First-principles data

Y2PdAu [Amm2, no. 38] by DFT (r2SCAN) => states at the Fermi level per eV per atom of its element (Y 4d) 0.74, states at the Fermi level per eV per atom of its element (Pd 4d) 0.078, states at the Fermi level per eV per atom of its element (Au 5d) 0.047